Relaxed structures from a DFT study of Cd on Zn's site at the perfect basal screw dislocation in ZnO (P63mc)

They can include metastable forms and reference structures, such as a clean host or a free molecule. Learned potentials proposed many of the starting structures, and made any amorphous part.

The defect in the dipole's cell (CdO288Zn287), relaxed in r2SCAN:
576
Lattice="16.8602 -15.5683 1.6174 16.7856 15.5684 -1.618 0 0 12.941" pbc="T T T"
O 23.571 7.481 -0.689
Zn 10.485 8.086 -0.651
O 12.351 7.471 -0.466
Zn 21.715 8.107 -0.482
O 21.717 10.084 -0.469
Zn 12.356 10.68 -0.48
O 21.719 4.885 -0.379
Zn 12.359 5.496 -0.394
O 17.967 7.483 -0.384
Zn 16.098 8.1 -0.38
O 16.101 10.075 -0.387
Zn 17.969 10.698 -0.381
O 16.105 4.882 -0.299
Zn 17.971 5.509 -0.293
O 17.965 12.674 -0.304
Zn 16.095 13.29 -0.299
O 12.336 2.277 -0.181
Zn 21.709 2.911 -0.2
O 17.956 2.288 -0.119
Zn 16.092 2.91 -0.119
O 16.137 -0.303 0.136
Zn 18.004 0.321 0.135
O 21.751 -0.309 0.198
Zn 12.383 0.316 0.198
O 3.934 2.286 0.206
Zn 30.13 2.906 0.156
O 18 -2.894 0.31
Zn 16.131 -2.275 0.301
Zn 23.599 0.319 0.303
O 26.463 2.206 0.284
O 12.389 -2.904 0.383
Zn 21.744 -2.283 0.405
O 10.538 -0.304 0.413
Zn 7.713 2.863 0.46
O 23.614 -2.876 0.619
Zn 10.53 -2.269 0.581
O 7.713 4.84 0.588
Zn 26.392 5.506 0.584
O 10.531 -5.491 0.669
Zn 23.619 -4.858 0.659
O 27.351 -5.504 0.946
Zn 24.516 8.083 0.939
Zn 6.797 -4.86 0.966
O 6.789 -2.88 1.008
Zn 27.356 -2.286 1.04
O 24.541 4.995 1.036
Zn 9.548 5.473 1.007
O 9.544 7.453 0.967
O 20.772 7.487 1.135
O 13.296 10.067 1.138
Zn 20.775 10.703 1.148
O 29.215 -2.915 1.233
Zn 4.927 -2.273 1.222
O 27.366 -0.327 1.217
O 13.301 4.875 1.223
Zn 20.777 5.512 1.237
O 15.16 7.477 1.237
Zn 13.292 8.092 1.152
Zn 18.905 8.105 1.233
O 18.908 10.081 1.236
Zn 15.162 10.692 1.232
Zn 6.782 0.35 1.289
O 9.486 2.244 1.255
O 18.911 4.888 1.324
Zn 15.166 5.502 1.318
O 15.159 12.666 1.317
Zn 18.902 13.296 1.315
O 4.938 -0.299 1.431
Zn 29.211 0.3 1.417
O 20.764 2.289 1.433
Cd 24.597 2.817 1.363
Zn 13.285 2.907 1.438
O 32.963 -0.306 1.484
Zn 1.184 0.321 1.491
O 15.149 2.286 1.497
Zn 18.899 2.914 1.493
O 15.207 -13.286 1.734
Zn 18.936 -12.653 1.747
O 13.332 -0.307 1.819
O 18.949 -0.298 1.755
Zn 15.194 0.317 1.752
Zn 20.817 0.334 1.815
O 29.219 2.261 1.789
Zn 4.878 2.915 1.826
O 18.947 -10.68 1.914
Zn 15.208 -10.065 1.913
O 15.195 -2.898 1.92
Zn 18.939 -2.272 1.926
Zn 27.389 2.895 1.933
O 13.343 -10.694 2
Zn 20.813 -10.058 2.001
O 15.199 -8.091 1.996
Zn 18.942 -7.468 2.004
O 18.942 -5.493 2.002
Zn 15.199 -4.872 2.003
O 20.801 -2.908 2.019
Zn 13.326 -2.277 1.998
O 24.588 -0.248 2.011
Zn 9.55 0.331 2.021
O 20.811 -8.083 2.103
Zn 13.332 -7.47 2.079
O 13.334 -5.496 2.097
Zn 20.812 -4.883 2.089
O 6.709 2.25 2.051
O 9.574 -2.892 2.201
Zn 24.56 -2.236 2.229
O 27.338 4.851 2.202
Zn 6.762 5.475 2.21
O 9.595 -8.084 2.258
Zn 24.552 -7.48 2.298
O 24.554 -5.499 2.276
Zn 9.586 -4.87 2.288
O 7.734 -5.498 2.582
Zn 26.407 -4.868 2.565
Zn 7.743 -2.252 2.633
O 10.505 4.855 2.624
O 23.566 7.493 2.569
Zn 10.485 8.087 2.582
O 26.388 -2.89 2.655
Zn 23.566 5.521 2.669
O 3.984 -2.889 2.837
Zn 26.367 0.328 2.827
Zn 12.359 5.496 2.84
O 12.35 7.471 2.769
Zn 21.706 8.113 2.756
O 16.101 10.075 2.849
O 21.715 10.089 2.767
Zn 12.351 10.688 2.755
Zn 30.15 -2.285 2.854
O 7.792 -0.278 2.865
Zn 10.482 2.894 2.873
O 16.104 4.882 2.936
O 21.708 4.895 2.865
Zn 17.97 5.509 2.939
O 17.967 7.484 2.85
Zn 16.098 8.1 2.855
Zn 17.969 10.699 2.854
O 17.965 12.675 2.931
Zn 16.095 13.291 2.936
O 30.159 -0.316 3.035
O 2.127 -0.3 3.106
Zn 3.991 0.334 3.056
Zn 32.02 0.313 3.103
O 23.404 2.185 3.07
O 12.337 2.277 3.053
O 17.956 2.29 3.112
Zn 16.09 2.91 3.113
Zn 21.62 2.929 3.096
O 18.002 -13.281 3.365
Zn 16.138 -12.66 3.355
O 16.136 -0.302 3.371
O 21.72 -0.335 3.446
Zn 12.384 0.316 3.432
Zn 18.004 0.322 3.37
O 3.935 2.285 3.441
Zn 30.133 2.909 3.413
O 16.143 -10.688 3.532
Zn 18.009 -10.061 3.532
O 18 -2.896 3.544
Zn 16.131 -2.275 3.536
O 26.275 2.271 3.519
O 21.753 -10.68 3.618
Zn 12.408 -10.065 3.619
O 18.004 -8.088 3.622
Zn 16.136 -7.467 3.613
O 16.137 -5.493 3.622
Zn 18.006 -4.87 3.619
O 12.389 -2.905 3.618
Zn 21.732 -2.3 3.642
O 10.539 -0.304 3.648
Zn 23.569 0.291 3.637
O 12.391 -8.094 3.697
Zn 21.757 -7.472 3.72
O 21.757 -5.493 3.71
Zn 12.393 -4.878 3.713
Zn 7.714 2.863 3.694
Zn 10.531 -2.269 3.814
O 7.714 4.841 3.823
Zn 26.367 5.47 3.819
O 23.613 -8.113 3.917
Zn 10.526 -7.471 3.885
O 10.53 -5.494 3.911
Zn 23.618 -4.858 3.892
O 23.608 -2.877 3.853
O 27.349 -5.503 4.177
Zn 6.796 -4.861 4.198
O 6.789 -2.88 4.244
Zn 9.548 5.474 4.241
O 9.544 7.454 4.201
Zn 24.519 8.102 4.182
Zn 27.348 -2.263 4.273
O 24.535 4.838 4.271
O 27.351 -0.292 4.438
O 20.768 7.491 4.375
Zn 13.291 8.094 4.386
O 13.295 10.069 4.369
Zn 20.775 10.702 4.387
O 29.204 -2.906 4.468
Zn 4.927 -2.274 4.458
Zn 6.783 0.35 4.523
O 9.487 2.244 4.489
Zn 24.513 2.866 4.522
O 13.301 4.875 4.457
Zn 20.766 5.519 4.485
O 15.16 7.478 4.472
Zn 18.901 8.107 4.47
O 18.907 10.082 4.472
Zn 15.16 10.694 4.466
Zn 29.204 0.314 4.649
O 18.902 4.892 4.562
Zn 15.165 5.503 4.553
O 15.155 12.669 4.551
Zn 18.903 13.296 4.55
O 4.939 -0.299 4.666
O 32.964 -0.305 4.718
Zn 1.184 0.321 4.726
O 15.149 2.286 4.731
O 20.704 2.277 4.712
Zn 13.284 2.907 4.672
Zn 18.859 2.92 4.747
O 15.205 -13.287 4.977
Zn 18.937 -12.653 4.983
O 18.929 -0.307 4.996
Zn 15.194 0.317 4.987
O 29.149 2.279 5.011
O 18.947 -10.68 5.15
Zn 15.208 -10.064 5.15
O 13.332 -0.307 5.054
Zn 20.793 0.324 5.057
Zn 4.879 2.915 5.061
O 13.343 -10.692 5.238
Zn 20.813 -10.058 5.236
O 15.2 -8.09 5.231
Zn 18.942 -7.468 5.239
O 18.942 -5.492 5.238
Zn 15.199 -4.873 5.238
O 15.194 -2.899 5.155
Zn 13.326 -2.278 5.233
Zn 18.933 -2.278 5.164
Zn 27.293 2.897 5.159
O 20.81 -8.084 5.338
Zn 13.332 -7.472 5.315
O 13.333 -5.498 5.333
Zn 20.811 -4.882 5.33
O 20.798 -2.906 5.269
O 24.605 -0.294 5.27
Zn 9.55 0.331 5.255
O 6.71 2.251 5.286
O 9.574 -2.887 5.437
O 27.326 4.855 5.439
Zn 6.763 5.474 5.444
O 9.58 -8.118 5.494
Zn 24.552 -7.479 5.532
O 24.555 -5.498 5.511
Zn 9.589 -4.862 5.524
Zn 24.562 -2.266 5.473
O 7.736 -5.488 5.82
Zn 26.411 -4.871 5.799
O 23.575 7.459 5.793
Zn 10.485 8.086 5.817
O 26.399 -2.894 5.887
Zn 7.742 -2.25 5.868
O 10.505 4.855 5.859
Zn 23.581 5.482 5.889
O 12.351 7.471 6.003
Zn 21.718 8.102 5.991
O 21.72 10.08 6.002
Zn 12.353 10.687 5.989
O 3.985 -2.89 6.073
Zn 30.147 -2.279 6.086
O 7.792 -0.277 6.1
Zn 26.366 0.33 6.074
O 23.512 2.242 6.136
Zn 10.482 2.894 6.108
O 21.714 4.886 6.095
Zn 12.359 5.496 6.075
O 17.965 7.485 6.088
Zn 16.096 8.102 6.091
O 16.1 10.076 6.082
Zn 17.968 10.7 6.091
O 16.1 4.883 6.172
Zn 17.965 5.512 6.181
O 17.965 12.675 6.166
Zn 16.095 13.292 6.169
O 2.129 -0.3 6.34
O 30.155 -0.307 6.261
Zn 3.992 0.334 6.291
Zn 32.018 0.316 6.335
O 12.336 2.277 6.288
Zn 21.682 2.913 6.3
O 17.937 2.287 6.366
Zn 16.077 2.912 6.356
O 18.002 -13.281 6.601
Zn 16.14 -12.658 6.593
O 16.129 -0.305 6.609
Zn 17.995 0.32 6.611
Zn 30.106 2.908 6.627
O 21.75 -0.308 6.678
Zn 12.383 0.316 6.667
O 3.936 2.285 6.676
O 16.144 -10.686 6.767
Zn 18.01 -10.06 6.767
Zn 16.136 -7.467 6.849
O 17.996 -2.897 6.784
Zn 16.128 -2.277 6.772
Zn 23.593 0.341 6.848
O 26.303 2.257 6.789
O 21.754 -10.681 6.853
Zn 12.395 -10.07 6.853
O 12.387 -8.096 6.93
O 18.005 -8.086 6.858
O 16.136 -5.493 6.858
O 21.756 -5.497 6.947
Zn 12.39 -4.881 6.948
Zn 18.005 -4.871 6.856
O 12.387 -2.908 6.853
Zn 21.744 -2.281 6.879
O 10.538 -0.303 6.884
Zn 7.713 2.863 6.93
Zn 21.756 -7.475 6.956
Zn 10.521 -7.481 7.113
O 10.528 -5.503 7.143
Zn 23.617 -4.866 7.131
O 23.607 -2.888 7.096
Zn 10.531 -2.267 7.051
O 7.714 4.841 7.058
Zn 26.374 5.476 7.061
O 23.614 -8.114 7.151
O 27.351 -5.504 7.413
Zn 6.795 -4.855 7.437
O 9.546 7.451 7.436
Zn 24.516 8.092 7.41
O 6.789 -2.876 7.48
Zn 27.353 -2.269 7.509
O 24.542 4.847 7.505
Zn 9.549 5.472 7.477
O 20.773 7.485 7.607
Zn 13.291 8.093 7.621
O 13.296 10.068 7.604
Zn 20.777 10.699 7.621
O 29.211 -2.908 7.702
Zn 4.926 -2.272 7.694
O 27.362 -0.302 7.672
O 9.487 2.245 7.725
Zn 24.544 2.871 7.684
O 13.299 4.875 7.693
Zn 20.774 5.511 7.714
O 15.16 7.478 7.708
Zn 18.906 8.105 7.705
O 18.908 10.081 7.706
Zn 15.162 10.693 7.702
Zn 6.783 0.351 7.759
O 18.907 4.889 7.795
Zn 15.163 5.504 7.79
O 15.161 12.667 7.786
Zn 18.903 13.295 7.785
O 4.939 -0.298 7.902
O 32.965 -0.303 7.948
Zn 29.21 0.314 7.885
O 20.742 2.283 7.919
Zn 13.279 2.908 7.91
Zn 1.185 0.321 7.96
O 15.141 2.285 7.973
Zn 18.887 2.916 7.974
O 15.186 -13.282 8.204
Zn 18.939 -12.652 8.218
O 18.943 -0.303 8.229
Zn 15.19 0.317 8.225
O 29.166 2.277 8.248
O 13.328 -0.309 8.29
Zn 20.807 0.332 8.288
Zn 4.879 2.915 8.296
O 18.948 -10.68 8.384
Zn 15.203 -10.065 8.383
O 15.192 -2.9 8.392
Zn 18.937 -2.275 8.398
Zn 27.313 2.9 8.405
O 13.338 -10.693 8.469
Zn 20.814 -10.059 8.471
O 15.197 -8.09 8.466
Zn 13.329 -7.472 8.547
Zn 18.944 -7.465 8.475
O 18.945 -5.49 8.474
Zn 15.197 -4.874 8.474
O 20.804 -2.897 8.5
Zn 13.324 -2.279 8.468
O 24.615 -0.284 8.487
Zn 9.55 0.332 8.491
O 6.71 2.251 8.522
O 20.81 -8.086 8.574
O 13.332 -5.499 8.567
Zn 20.813 -4.874 8.563
O 9.582 -8.113 8.73
O 24.557 -5.504 8.747
O 9.574 -2.891 8.671
Zn 24.565 -2.256 8.704
O 27.332 4.859 8.679
Zn 6.762 5.474 8.681
Zn 24.553 -7.484 8.768
Zn 9.587 -4.868 8.757
Zn 26.411 -4.874 9.033
O 23.575 7.46 9.025
O 7.733 -5.497 9.052
O 26.399 -2.897 9.121
Zn 7.744 -2.249 9.104
O 10.504 4.855 9.096
Zn 23.584 5.481 9.119
Zn 10.486 8.084 9.052
O 12.351 7.47 9.239
Zn 21.718 8.099 9.226
O 21.72 10.078 9.236
Zn 12.356 10.683 9.224
O 3.984 -2.892 9.308
Zn 30.153 -2.281 9.321
O 7.792 -0.276 9.335
Zn 26.377 0.331 9.303
O 23.53 2.249 9.301
Zn 10.481 2.894 9.345
O 21.718 4.888 9.329
Zn 12.359 5.495 9.312
O 17.967 7.484 9.321
Zn 16.098 8.1 9.326
O 16.101 10.075 9.318
Zn 17.969 10.699 9.325
O 16.102 4.883 9.406
Zn 17.968 5.51 9.412
O 17.966 12.674 9.401
Zn 16.096 13.291 9.406
O 30.167 -0.311 9.492
Zn 3.991 0.335 9.527
O 12.334 2.277 9.526
Zn 21.701 2.914 9.523
O 2.127 -0.3 9.575
Zn 32.027 0.317 9.569
O 17.949 2.288 9.59
Zn 16.086 2.911 9.587
O 18 -13.28 9.832
Zn 16.136 -12.657 9.817
O 16.133 -0.304 9.843
Zn 18 0.322 9.842
O 21.763 -0.301 9.911
Zn 12.382 0.316 9.904
O 3.934 2.286 9.911
Zn 30.129 2.913 9.854
O 16.144 -10.686 9.999
Zn 18.01 -10.059 10.001
O 17.998 -2.896 10.017
Zn 16.129 -2.276 10.007
O 26.318 2.253 10.025
O 21.754 -10.681 10.089
Zn 12.4 -10.067 10.088
O 18.005 -8.085 10.093
Zn 16.137 -7.467 10.082
O 16.138 -5.492 10.092
Zn 18.006 -4.87 10.09
O 12.387 -2.907 10.088
Zn 21.749 -2.275 10.112
O 10.538 -0.303 10.119
Zn 23.607 0.355 10.064
O 12.389 -8.093 10.165
Zn 21.756 -7.474 10.19
O 21.757 -5.496 10.18
Zn 12.391 -4.88 10.183
Zn 7.713 2.863 10.166
Zn 10.523 -7.477 10.348
O 23.61 -2.89 10.325
Zn 10.531 -2.268 10.285
O 7.714 4.841 10.294
Zn 26.373 5.483 10.297
O 23.614 -8.114 10.388
O 10.528 -5.499 10.377
Zn 23.618 -4.867 10.363
O 27.353 -5.507 10.647
Zn 24.517 8.1 10.64
Zn 6.795 -4.856 10.669
O 6.788 -2.877 10.713
Zn 27.361 -2.276 10.738
O 24.544 4.847 10.736
Zn 9.548 5.474 10.713
O 9.545 7.453 10.673
O 20.771 7.485 10.841
O 13.297 10.065 10.841
O 29.218 -2.913 10.936
Zn 4.926 -2.272 10.928
O 27.385 -0.312 10.893
Zn 24.552 2.868 10.879
O 13.301 4.875 10.929
Zn 20.774 5.511 10.946
O 15.161 7.477 10.943
Zn 13.292 8.091 10.857
Zn 18.905 8.104 10.939
O 18.908 10.08 10.941
Zn 15.162 10.692 10.937
Zn 20.777 10.7 10.854
Zn 6.782 0.351 10.994
O 9.486 2.244 10.962
O 18.907 4.891 11.029
Zn 15.166 5.502 11.025
O 15.16 12.666 11.022
Zn 18.903 13.295 11.021
O 4.938 -0.298 11.137
Zn 29.227 0.316 11.115
O 20.743 2.286 11.135
Zn 13.284 2.907 11.145
O 32.964 -0.305 11.187
Zn 1.185 0.321 11.196
O 15.148 2.286 11.206
Zn 18.889 2.918 11.202
O 15.204 -13.283 11.435
Zn 18.936 -12.653 11.451
O 13.331 -0.307 11.525
O 18.945 -0.302 11.46
Zn 15.193 0.317 11.459
Zn 20.807 0.336 11.514
O 29.203 2.277 11.472
Zn 4.878 2.915 11.531
O 18.947 -10.68 11.619
Zn 15.21 -10.062 11.617
O 15.194 -2.899 11.626
Zn 18.939 -2.275 11.632
Zn 27.352 2.91 11.612
O 13.346 -10.688 11.702
Zn 20.813 -10.058 11.706
O 15.201 -8.088 11.701
Zn 18.943 -7.465 11.71
O 18.945 -5.49 11.709
Zn 15.199 -4.873 11.709
O 20.805 -2.898 11.729
Zn 13.325 -2.278 11.703
O 24.643 -0.301 11.699
Zn 9.549 0.33 11.727
O 20.81 -8.085 11.809
Zn 13.333 -7.47 11.781
O 13.334 -5.496 11.802
Zn 20.814 -4.875 11.796
O 6.708 2.251 11.757
O 9.574 -2.887 11.906
Zn 24.574 -2.27 11.93
O 27.341 4.87 11.909
Zn 6.762 5.474 11.916
O 9.583 -8.106 11.964
Zn 24.552 -7.481 12.004
O 24.557 -5.5 11.983
Zn 9.588 -4.863 11.991
O 7.735 -5.489 12.285
Zn 26.414 -4.878 12.268
Zn 7.742 -2.251 12.339
O 10.505 4.855 12.331
Zn 23.579 5.499 12.339
O 26.407 -2.902 12.354
O 3.985 -2.892 12.542
Zn 26.413 0.315 12.522
O 23.515 2.207 12.46
Zn 30.151 -2.284 12.558
O 7.791 -0.278 12.57
Zn 10.482 2.894 12.58
O 30.161 -0.313 12.735
O 2.127 -0.301 12.812
Zn 3.991 0.334 12.762
Zn 32.023 0.314 12.807
O 18.003 -13.281 13.068
Zn 16.138 -12.658 13.056
O 16.144 -10.687 13.236
Zn 18.01 -10.06 13.237
O 21.753 -10.68 13.324
Zn 12.41 -10.063 13.321
O 18.005 -8.086 13.327
Zn 16.136 -7.466 13.319
O 16.138 -5.492 13.328
Zn 18.006 -4.869 13.326
O 12.394 -8.09 13.4
Zn 21.757 -7.473 13.425
O 21.76 -5.494 13.413
Zn 12.394 -4.877 13.418
O 23.614 -8.114 13.623
Zn 10.53 -7.468 13.578
